Simulation summary

PBEsol on rescaled r²SCAN geometries run on CoSi2 (Fm-3m, cubic), neutral Co vacancy defect, Co chemical potential set to that of the pure element (remark: not checked against measurements) finished: ΔE_f = 2.3 eV